Crystal, Symmetry, experiment, Theory, E_form [eV atom⁻¹]
antifluorite K2PdCl6, -, "formation enthalpy = -1.367 eV/atom (single crystal, 298 K)", DFT (r2SCAN), -1.40
Y3Ni2Ge4, C2/m, -, DFT (r2SCAN), -0.83
BaCdO2, Pnma, -, DFT (r2SCAN), -2.05
Ba2MnCl6, P21/c, -, r²SCAN+U+rVV10, -2.51
SrNb4Se8, C2/m, -, r²SCAN+rVV10, -1.17
U2W2C3, C2/m, -, DFT (r2SCAN), -0.20
La12Ga9Ge11, Amm2, -, DFT (r2SCAN), -0.86
Ba2Al2Ge2P, C2/m, -, DFT (r2SCAN), -0.67
Tl3CrSe4, I-43m, -, r²SCAN+rVV10, -0.46
Sc4PtCu2Al, R-3m, -, DFT (r2SCAN), -0.62
CsKSnS3, C2/m, -, r²SCAN+rVV10, -1.13
YPt2CuSi2, P-3m1, -, DFT (r2SCAN), -0.89
H5Se, Cm, -, r²SCAN+rVV10, 0.06
C10H8Br2N2Pd, C2/c, -, r²SCAN+rVV10, -0.07
Ti4AuInN2, P-6m2, -, DFT (r2SCAN), -1.22
Cd2TcI8, C2/m, -, r²SCAN+rVV10, -0.41